the study of adsorption in HSE06 (starting from r²SCAN's structures) gives the (001) facet of triclinic BaAl2ThO6 (barium aluminum thorium oxide) (No. 2) a F adsorption energy (HSE06) of 2.36 eV. the study of adsorption in HSE06 (starting from r²SCAN's structures) predicts that the (100) facet of MgO (magnesium oxide) has a F adsorption energy (HSE06) of 2.01 eV.